At the r²SCAN, from the elastic constants level, marcasite-type FeP₂ shows a longitudinal sound speed of a polycrystal of 8.94 km/s, a shear sound speed of a polycrystal of 5.72 km/s and a Debye temperature from the elastic constants of 798 K.